[r2SCAN meta-GGA] Mg2PdZn (space group Cmcm): density of states at the Fermi level = 0.34 per eV per atom
[r2SCAN meta-GGA] Sc₂Ir₂GaAl₃ (space group Cm): density of states at the Fermi level = 0.55 per eV per atom
[r2SCAN meta-GGA] Pd₇Ge₂Sb (space group I4/mmm): density of states at the Fermi level = 0.37 per eV per atom
[r2SCAN meta-GGA] CaCu₂In₂ (space group C2/m): density of states at the Fermi level = 0.46 per eV per atom